| formula | symmetry | theory | result |
|---|---|---|---|
| Ni₆TiSiGe₃ | P6̄m2 | HSE | density of states within about 0.4 eV of the Fermi level 0.385 states/eV per atom; energy of mixing from Ni6TiGe4 and Ni6TiSi4 in the P-6m2 structure -13.37 meV/atom |
| FrK₂Au₃Bi₂ | R3̄m | GGA-PBEsol | electron effective mass 0.15 m_e |